scalar-relativistic MP2 gives a free pair of neutral phosphorus and xenon atoms (CM-frame energies, classical scattering off the repulsive wall of the lowest electronic state found) (remark: not checked against measurements) a momentum-transport cross section for collisions at 100 eV of 4.73 Å², a momentum-transport cross section for collisions at 300 eV of 2.72 Å² and a momentum-transport cross section for collisions at 1000 eV of 1.34 Å².
scalar-relativistic LDA gives a free pair of neutral molybdenum and cadmium atoms (CM-frame energies, classical scattering off the repulsive wall of the lowest electronic state found) (remark: not checked against measurements) a momentum-transport cross section for collisions at 100 eV of 5.04 Å², a momentum-transport cross section for collisions at 300 eV of 3.18 Å², a momentum-transport cross section for collisions at 1000 eV of 1.82 Å² and a momentum-transport cross section for collisions at 3000 eV of 0.992 Å².
scalar-relativistic ωB97M-V gives a free pair of neutral beryllium and silicon atoms (CM-frame energies, classical scattering off the repulsive wall of the lowest electronic state found) (remark: not checked against measurements) a momentum-transport cross section for collisions at 100 eV of 1.58 Å², a momentum-transport cross section for collisions at 300 eV of 0.757 Å², a momentum-transport cross section for collisions at 1000 eV of 0.285 Å² and a momentum-transport cross section for collisions at 3000 eV of 0.0900 Å².
scalar-relativistic PBE0 gives a free pair of neutral beryllium and carbon atoms (CM-frame energies, classical scattering off the repulsive wall of the lowest electronic state found) (remark: not checked against measurements) a momentum-transport cross section for collisions at 100 eV of 0.903 Å², a momentum-transport cross section for collisions at 300 eV of 0.384 Å², a momentum-transport cross section for collisions at 1000 eV of 0.130 Å² and a momentum-transport cross section for collisions at 3000 eV of 0.0365 Å².